1. MoTl₆ [Fm3̄m]: PBEsol density 12.09 g/cm³, mean distance to the nearest neighbour 3.178 Å, lattice constant a 8.989 Å, mean distance from the Tl site to its 10 nearest neighbours 3.178 Å